Calculated properties

r²SCAN predicts that the H-S pair (interstitial H and S on Ru's site) in ruthenium (P63/mmc) (96-site supercell, pair distance 2.17 Å, no shared host neighbors, H coordinated to 3 Ru) has a change in relaxation volume upon pair formation of 1.3 Å³, a maximum host-atom displacement of 0.09 angstrom, a partial charge on hydrogen from Bader analysis of -0.20 e, a d_min(H-Ru) of 1.77 angstrom, a partial charge on sulfur from Bader analysis of -0.50 e and a d_min(S-Ru) of 2.30 angstrom.
r²SCAN predicts that the Ru-C pair (Ru on Mo's site and interstitial C) in molybdenum (Im-3m) (supercell of 108 sites, pair distance 2.11 Å, 4 shared host neighbours, C with 5 neighbouring Mo) has a change in relaxation volume upon pair formation of 0.2 Å³, a maximum host-atom displacement of 0.38 angstrom, a partial charge on ruthenium from Bader analysis of -0.54 e, a d_min(Ru-Mo) of 2.77 angstrom, an off-centre shift of ruthenium relative to its lattice site of 0.07 angstrom and a partial charge on carbon from Bader analysis of -1.38 e.